Calculated properties

Compound  Symmetry  System  Method  Remark  Result  measured
nickel trialuminide  Pmmm  biaxially strained by -1.6% in the (001) plane  EAM (force field)  -  volume 13.8 Å³/atom  -
HfTiVTe6  P3m1  +1.6% biaxial strain in the (0001) plane  r2SCAN+D3(BJ)  -  strain normal to the (0001) plane -1.384 %  -
SnPbSi₄CGe₅  R3  biaxially strained by +2.4% in the (0001) plane  r2SCAN  -  density of states within about 0.4 eV of the Fermi level 0.115 states/eV per atom; energy relative to the unstrained cell 12.12 meV/atom; mean in-plane stress, positive in tension 3.785 GPa  -
Sb2STe2  P2/m  -  rev-vdW-DF2  without LO-TO splitting  highest zone-center phonon 218 cm-1  -
LaAuAl  C2/m  -  PBEsol  -  lowest optical phonon at the zone centre (negative if imaginary) 48.68 cm⁻¹  -
MnRhNiGa  Pmmm  -  PBEsol  without LO-TO splitting  highest zone-center phonon 270 cm-1  -
Rb2CdSi  Cmcm  -  SevenNet-l3i5 (machine-learned potential)  -  lowest optical phonon at the zone centre (negative if imaginary) 35.10 cm⁻¹  -
V₂W₃Sn  Cmmm  -  PET-OMat-S (machine-learned potential)  -  volume 15.9 Å³/atom  -
TiPtSe₂Te₂  P3m1  -  TM  doubtful: it includes the strain energy of another functional's geometry  formation energy -0.64 eV/atom  -
Fe₃Ir  P6₃/mmc  -  r2SCAN  -  density of states within about 0.2 eV of the Fermi level 1.191 states/eV per atom  -
tellurium dioxide  P4̄2₁m  -  r2SCAN+D3(BJ)  -  density 5.225 g/cm³; mean distance to the nearest neighbour 1.885 Å; lattice constant a 4.829 Å; mean distance from the Te site to its 2 nearest neighbours 1.885 Å  TeO2 (paratellurite, P41212): density 6 g/cm³ (293 K)
Sc₄GaSeS₂  P2/m  -  PBEsol  -  formation energy -1.57 eV/atom  -